Computed values

formula; space group; case; theory; remark; result; measured
Cu2Se4SiZn; Pmn21, no. 31; Au_{Cu} defect, substitution level 1/8; DFT-HSE06; -; "lattice constant a 7.790 Å; lattice constant b 6.872 Å; lattice constant c 6.522 Å; mean distance from the doped site to its 4 nearest neighbours 2.583 Å; change in volume per atom 1.355 %"; -
FeTa3W2; P4/mmm, no. 123; Cu_{Fe} defect, substitution level 1/4; DFT-PBEsol; -; substitution energy 0.89 eV; -
MnNi3; P63/mmc, no. 194; Fe_{Mn} defect, substitution level 1/6; DFT-r2SCAN; -; "density of states within about 0.4 eV of the Fermi level 0.671 states/eV per atom; spin polarisation near the Fermi level -47.57 %; net spin moment of the cell 33.52 μB; largest spin moment on one atom 3.639 μB"; -
(110)-oriented Ag5CaLa4 surface; P4/mmm, no. 123; d_slab = 5.2 Å; DFT-r2SCAN; -; work function 2.79 eV; -
NiAs-type PtSn; -; Cr_{Sn} defect, substitution level 1/16; r2SCAN+rVV10; -; "density of states within about 0.4 eV of the Fermi level 0.369 states/eV per atom; spin polarisation near the Fermi level 7.46 %; net spin moment of the cell 4.072 μB; largest spin moment on one atom 3.773 μB"; -
(010)-oriented CaRb2Se4Sn2 surface; C2/m, no. 12; d_slab = 8.3 Å; BLYP; doubtful: it includes the strain energy of another functional's geometry; surface energy 0.20 J/m²; -
BiHf2Pt9; P4/mmm, no. 123; Pt_{Hf} (q = 0) defect, supercell of 24 atoms; DFT-r2SCAN; -; density of states within about 0.4 eV of the Fermi level 0.562 states/eV per atom; -
CoNi; R-3m, no. 166; -; DFT-r2SCAN; -; "density of states within about 0.4 eV of the Fermi level 0.995 states/eV per atom; spin polarisation near the Fermi level -73.05 %; largest spin moment on one atom 1.907 μB"; CoNi (Fm-3m): ordered moment 1.8 μB (for Co, neutron diffraction)
AsFr2P2; Fmmm, no. 69; V_{P} (q = 0) defect, 30 atoms per supercell, pure elements as reference; r2SCAN+rVV10; doubtful: it includes the strain energy of another functional's geometry; formation energy 1.70 eV; -
(101)-oriented CoMg2Sc2 surface; I4/mmm, no. 139; d_slab = 12.3 Å; PBEsol+SOC; doubtful: it includes the strain energy of another functional's geometry; surface energy 1.22 J/m²; -
tetragonal zircon BiO4V; -; Cd_{Bi} defect, substitution level 1/6; DFT-r2SCAN; -; substitution energy 2.28 eV; -
(10-10)-oriented Al3RhSc3Si2 surface; P-62m, no. 189; d_slab = 17.1 Å; vdW-DF-cx; -; density of states within about 0.2 eV of the Fermi level 0.379 states/eV per atom; -
AgAsS; Pnma; (001) surface, 8.9 Å film; DFT-r2SCAN; -; work function 4.86 eV; -
PdNi3; R-3m; -; PET-OMat-S (machine-learned potential); -; volume 12.1 Å³ per atom; -
BeK2O2; P21/c, no. 14; -; DFT-HSE06; -; calculated smallest direct gap 4.818 eV; -
(100)-oriented CoRuSc6 surface; I4/mmm, no. 139; d_slab = 6.7 Å; DFT-HSE06; doubtful: it includes the strain energy of another functional's geometry; surface energy 1.46 J/m²; -
(10-10)-oriented Ni3Sr2 surface; P-3m1, no. 164; d_slab = 7.0 Å; HSE03; -; "density of states within about 0.2 eV of the Fermi level 0.541 states/eV per atom; spin polarisation near the Fermi level -16.47 %; largest spin moment on one atom 0.933 μB"; -
Sr3CaHf4O12; Pm; Cl substituting for O (site 2 of 8), 1 in 24; DFT-r2SCAN; -; "lattice constant a 5.735 Å; lattice constant b 8.360 Å; lattice constant c 5.766 Å; mean distance from the doped site to its 2 nearest neighbours 2.475 Å; change in volume per atom 2.952 %"; -
PPt3Sr; C2/m, no. 12; Pd_{Pt} defect (12-fold site), substitution level 1/18; DFT-r2SCAN; -; "lattice constant a 8.313 Å; lattice constant b 8.241 Å; lattice constant c 5.394 Å; mean distance from the doped site to its 2 nearest neighbours 2.405 Å; change in volume per atom 0.209 %"; -
CaRuB; P4/nmm; (101) surface, 10.6 Å film; DFT-PBEsol; -; surface energy 1.31 J/m²; -
Al3AsSb2; I-4m2, no. 119; -; r2SCAN+rVV10; -; electron effective mass 0.20 electron masses; -
Ga4SSe3; Pmc21, no. 26; 2D sheet, 1-layer slab; HSE06+D3; -; cleavage energy 0.19 J/m²; -
Pt5Pu; Cm, no. 8; Au_{Pt} defect (site 3 of 3), substitution level 1/30; PET-OMat-S (machine-learned potential); -; substitution energy 0.36 eV; -
Al2Co3Mn; P4/mmm, no. 123; Hg_{Al} defect, substitution level 1/8; PBEsol+DMFT; -; "largest lasting moment of a d shell in the paramagnet 3.484 μB; largest instantaneous moment of a d shell 3.656 μB"; -